DFT results

When Nd5BaTe8 (I-4) is calculated with r2SCAN+rVV10, the bulk modulus B0 is 53 GPa.
When Be3Ti (R-3m) is calculated with r2SCAN+rVV10, the bulk modulus B0 is 130 GPa.
When InRh(BO3)2 (R-3) is calculated with r²SCAN, the bulk modulus B0 is 198 GPa.
When FeCoN2 (I-42d) is calculated with r²SCAN, the bulk modulus B0 is 146 GPa.
When Ni2Sc3Si2I (P63/mmc) is calculated with r²SCAN, the bulk modulus B0 is 76 GPa.
When MgMo6S8 (P1) is calculated with r²SCAN, the bulk modulus B0 is 61 GPa.
When Be2PI (I-42d) is calculated with r²SCAN, the bulk modulus B0 is 54 GPa.
When ThSbSe (P4/nmm) is calculated with r²SCAN, the bulk modulus B0 is 84 GPa.
When Nd7B8C8Te2SeS2 (P1) is calculated with r2SCAN+rVV10, the bulk modulus B0 is 113 GPa.
We ran r2SCAN+rVV10 on Sn2HfO4 (P21/c) and found that its bulk modulus B0 is 64 GPa.
When LuCs3As2 (Ibam) is calculated with r²SCAN, the bulk modulus B0 is 16 GPa.
We ran r²SCAN on Sc2GdK3O6 (C2/m) and found that its bulk modulus B0 is 99 GPa.
We ran r²SCAN on ReSc2B3 (Cmcm) and found that its bulk modulus B0 is 176 GPa.
We ran r²SCAN on V16N17 (P-6m2) and found that its bulk modulus B0 is 350 GPa.
When Ce2ZrO6 (C2/c) is calculated with r²SCAN, the bulk modulus B0 is 155 GPa.
When santarosaite (CuB2O4) is calculated with r²SCAN, the bulk modulus B0 is 190 GPa.
We ran r²SCAN on Au7Cu11Si2 (P4/mmm) and found that its bulk modulus B0 is 159 GPa.
When Cu8Pt16Lu7Si (P4/mmm) is calculated with r²SCAN, the bulk modulus B0 is 175 GPa.
When TaTi4Cu3O12 (P63/mcm) is calculated with r²SCAN, the bulk modulus B0 is 132 GPa.
When delafossite AgLuO2 is calculated with r²SCAN, the bulk modulus B0 is 123 GPa.
We ran r2SCAN+rVV10 on GaLa4Te3 (Cmmm) and found that its bulk modulus B0 is 56 GPa.
We ran PBEsol on FeSi-type ReSi and found that its bulk modulus B0 is 269 GPa.
We ran r²SCAN on Co2YB2 (I4/mmm) and found that its bulk modulus B0 is 155 GPa.
When MgPb2CaO6 (R-3) is calculated with r²SCAN, the bulk modulus B0 is 127 GPa.
We ran r2SCAN+rVV10 on Be4ON2 (R3m) and found that its bulk modulus B0 is 223 GPa.
When NaRbO (P4/nmm) is calculated with r²SCAN, the bulk modulus B0 is 40 GPa.
When Ac2S3 (Pnma) is calculated with r²SCAN, the bulk modulus B0 is 68 GPa.
We ran r²SCAN on Fe2PtSi (F-43m) and found that its bulk modulus B0 is 212 GPa.
When Zr5Ca3O13 (P-1) is calculated with r²SCAN, the bulk modulus B0 is 132 GPa.
When V2La3O7 (C2/m) is calculated with r²SCAN, the bulk modulus B0 is 156 GPa.
We ran PBEsol on C14 Be2W (P63/mmc) and found that its bulk modulus B0 is 227 GPa.
We ran r²SCAN on Sc5Si4 (Pnma) and found that its bulk modulus B0 is 94 GPa.